ordered AlP₀.₇₅As₀.₂₅ (Amm2, orthorhombic), neutral P vacancy defect (site 2 of 4), 32-atom host supercell; hybrid DFT (HSE06); calculated E_gap (HOMO-LUMO): 0.000 eV
orthorhombic iron disilicide, substitutional F on the Si site (site 1 of 2), 1 in every 16 substituted; DFT-PBEsol; calculated E_gap (HOMO-LUMO): 0.000 eV
Li2TlI3 (P-4m2), neutral I vacancy (4-fold site), 48-atom cell; r2SCAN+rVV10 (remark: doubtful: a missing or small moment may come from starting with too little spin, or none); calculated E_gap (HOMO-LUMO): 0.000 eV
CuFe₄NiO₈ (C2/m, monoclinic), substitutional Mn on the Fe site (4-fold site), with 25% manganese; DFT (r2SCAN) (remark: doubtful); calculated E_gap (HOMO-LUMO): 0.000 eV
Ge2Si13As (P1), far pair; DFT (LDA); calculated E_gap (HOMO-LUMO): 0.000 eV
Hg2ZnSTe2 (I-4m2), Se substituting for S, 1 in 5; r2SCAN+D4; calculated E_gap (HOMO-LUMO): 0.103 eV
cubic stannous telluride, substitutional Ge on the Te site, 1 in every 16 substituted; hybrid DFT (HSE06); calculated E_gap (HOMO-LUMO): 0.000 eV
In₂GaP₃ (P-4m2, tetragonal), neutral H interstitial defect, 24-atom host supercell; hybrid DFT (HSE06); calculated E_gap (HOMO-LUMO): 0.000 eV